Simulation summary

Li2 Mg1 O8 Pt1 Ti2 (001) in P4₃2₁2, on: cation by r2SCAN (remark: with the H2O split) → Ead of H₂O on a metal(loid) cation -1.45 eV, adsorption energy difference (H₂O minus NH₃) at a metal or metalloid cation site 0.48 eV
WO3 in Pmn21, (010) surface, on: cation by r2SCAN → Ead of H₂O on a metal(loid) cation -0.93 eV, adsorption energy difference (H₂O minus NH₃) at a metal or metalloid cation site 0.34 eV